{"compound": "4H-zinc monosulfide", "system": "+1.5% equibiaxial strain in (0001)", "method": "Stillinger-Weber (force field)", "total energy per atom referenced to zero strain [meV atom⁻¹]": 2.554, "average in-plane stress (σ_xx + σ_yy)/2 (tensile > 0) [GPa]": 1.375}
{"compound": "Nb2TiHf3N6", "space_group": "C2/m", "system": "-1.5% uniaxial deformation along [001]", "method": "PET-OMat-S (machine-learned potential)", "total energy per atom referenced to zero strain [meV atom⁻¹]": 2.132, "uniaxial normal stress (compression negative) [GPa]": -4.244}
{"compound": "zinc metavanadate", "space_group": "C2", "system": "biaxially strained by +2.25% in the (001) plane, cell otherwise fixed", "method": "GGA-PBEsol", "total energy per atom referenced to zero strain [meV atom⁻¹]": 5.513, "average in-plane stress (σ_xx + σ_yy)/2 (tensile > 0) [GPa]": 2.885}
{"compound": "Sb2Se2Te", "space_group": "R-3m", "system": "+3% biaxial strain in the (0001) plane, other dimensions held", "method": "PBE+D3(BJ)", "total energy per atom referenced to zero strain [meV atom⁻¹]": 16.18, "average in-plane stress (σ_xx + σ_yy)/2 (tensile > 0) [GPa]": 2.937}
{"compound": "Zn2SrN2", "space_group": "P2/m", "system": "+0.8% uniaxial deformation along [100]", "method": "PET-MAD-S 1.6 (machine-learned potential)", "total energy per atom referenced to zero strain [meV atom⁻¹]": 0.314, "uniaxial normal stress (compression negative) [GPa]": 0.852}
{"compound": "Pt4Ru", "space_group": "I4/mmm", "system": "-1.5% equibiaxial strain in (001)", "method": "SevenNet-0 (machine-learned potential)", "total energy per atom referenced to zero strain [meV atom⁻¹]": 4.318, "average in-plane stress (σ_xx + σ_yy)/2 (tensile > 0) [GPa]": -3.064}
{"compound": "gallium(III) antimonide-I", "system": "-3% uniaxial deformation along [111]", "method": "LDA", "total energy per atom referenced to zero strain [meV atom⁻¹]": 8.208, "uniaxial normal stress (compression negative) [GPa]": -2.968}
{"compound": "Al2LuYO6", "space_group": "P-3m1", "system": "+2% equibiaxial strain in (0001)", "method": "GGA-PBE", "total energy per atom referenced to zero strain [meV atom⁻¹]": 6.245, "average in-plane stress (σ_xx + σ_yy)/2 (tensile > 0) [GPa]": 4.283}